Simulation summary

PBEsol gives a (110) slab of Ca1 Y8 [I4/mmm, #139] (d_slab = 22.6 Å) a surface energy per unit area of 1.13 J m⁻².

MACE-MPA-0 (machine-learned potential) gives the (010) surface of FeSb2 [Pnnm] (16.1 Å film) a surface energy per unit area of 0.88 J m⁻².

MACE-MPA-0 (machine-learned potential) predicts that the (10-11) surface of Cr2Mn [P-3m1] (9.9 Å film) has a surface energy per unit area of 3.29 J m⁻².

MS-PBEl predicts that a (001) slab of Au1 Sr2 [Pnnm, #58] (d_slab = 4.5 Å) (remark: doubtful: it includes the strain energy of another functional's geometry) has a surface energy per unit area of 0.51 J m⁻².

PBEsol gives a (10-10) slab of Fe3 Hf2 Sn1 [P63/mmc, #194] (d_slab = 13.1 Å) a surface energy per unit area of 2.66 J m⁻².

PET-OMat-S (machine-learned potential) predicts that a (010) slab of Rh1 Ru5 [Cm, #8] (d_slab = 5.4 Å) has a surface energy per unit area of 3.15 J m⁻².

PBEsol predicts that a (110) slab of Au1 Ga1 Zr1 [Pnma, #62] (d_slab = 6.9 Å) has a surface energy per unit area of 1.86 J m⁻².

r2SCAN predicts that a (110) slab of Co3 Ti4 W1 [P4/mmm, #123] (d_slab = 10.7 Å) has a surface energy per unit area of 2.23 J m⁻².

HSE12s gives a (10-11) slab of Nb5 Ta2 [R-3m, #166] (d_slab = 7.9 Å) (remark: doubtful: it includes the strain energy of another functional's geometry) a surface energy per unit area of 2.71 J m⁻².

HSE06 predicts that a (100) slab of alpha-yttrium fluorosulfide [P4/nmm, #129] (d_slab = 14.9 Å) has a surface energy per unit area of 0.74 J m⁻².

r2SCAN+rVV10 predicts that a (10-11) slab of Cl6 Mn2 Pb1 [P-31m, #162] (d_slab = 12.4 Å) (remark: doubtful: it includes the strain energy of another functional's geometry) has a surface energy per unit area of 0.31 J m⁻².

HSE06 predicts that a (010) slab of Ca1 Ga4 [C2/m, #12] (d_slab = 12.1 Å) (remark: doubtful: it includes the strain energy of another functional's geometry) has a surface energy per unit area of 0.93 J m⁻².

r2SCAN gives the (110) surface of Pt [I4/mmm] (11.9 Å film) a surface energy per unit area of 1.56 J m⁻². As measured, Pt (phase not stated) has a mean surface energy of 2.28 J/m² (at melting point).

vdW-DF-cx gives the (010) surface of TaWSi [Ima2] (6.0 Å film) (remark: doubtful: it includes the strain energy of another functional's geometry) a surface energy per unit area of 3.51 J m⁻².

HSEsol+SOC predicts that a (100) slab of Ge1 Ta1 Y1 [P4/nmm, #129] (d_slab = 4.0 Å) (remark: doubtful: it includes the strain energy of another functional's geometry) has a surface energy per unit area of 1.97 J m⁻².

r2SCAN+D3(BJ) gives the (11-20) surface of V4GaGeC2 [P-6m2] (4.4 Å film) a surface energy per unit area of 2.96 J m⁻².

PBEsol gives a (100) slab of F1 Ga1 Mo1 O4 [P4/nmm, #129] (d_slab = 16.9 Å) a surface energy per unit area of 0.42 J m⁻².

HSE06 gives the (010) surface of Y6CSe3S2 [C2/m] (5.8 Å film) (remark: doubtful: it includes the strain energy of another functional's geometry) a surface energy per unit area of 0.96 J m⁻².

r2SCAN+D3(BJ) gives a (11-20) slab of Ca4 In3 [R-3, #148] (d_slab = 14.5 Å) (remark: doubtful: it includes the strain energy of another functional's geometry) a surface energy per unit area of 0.83 J m⁻².

PET-OMat-S (machine-learned potential) gives a (100) slab of Au1 Br6 Cs2 Mn1 [I4/mmm, #139] (d_slab = 15.4 Å) a surface energy per unit area of 0.05 J m⁻².

HSE12s predicts that a (10-11) slab of Mg2 O8 P2 Sr1 [P-3, #147] (d_slab = 3.9 Å) (remark: doubtful: it includes the strain energy of another functional's geometry) has a surface energy per unit area of 0.59 J m⁻².

r2SCAN+D3(BJ)+SOC predicts that the (010) surface of CsSnFBr2 [P21/m] (10.9 Å film) (remark: doubtful: it includes the strain energy of another functional's geometry) has a surface energy per unit area of 0.27 J m⁻².

r2SCAN gives a (010) slab of Cu1 In1 S3 Sr1 [P21/m, #11] (d_slab = 7.8 Å) a surface energy per unit area of 0.52 J m⁻².

r2SCAN+D4 predicts that a (11-20) slab of P1 Rb1 Zn1 [P63/mmc, #194] (d_slab = 8.1 Å) has a surface energy per unit area of 0.52 J m⁻².